[AM05] YVN2 (P63/mmc): E_f = -1.29 eV per atom
[hybrid DFT (HSE06)] Sc₄CS₂ (Cmmm): E_f = -1.47 eV per atom
[SG4] Pd₅Sn₇ (I4mm): E_f = -0.51 eV per atom
[PET-OMat-S (machine-learned potential)] CsPbBr₂Cl (Cmc2₁): E_f = -1.53 eV per atom
[BEEF-vdW] KAuSe (Cmcm): E_f = -0.78 eV per atom
[vdW-DF2] K₂SCl₄ (I4/mmm): E_f = -1.40 eV per atom
[PET-OMat-S (machine-learned potential)] YAgZn₂ (Fm3̄m): E_f = -0.30 eV per atom
[RPA@r2SCAN] Ca2CdTeO6 (R3): E_f = -2.18 eV per atom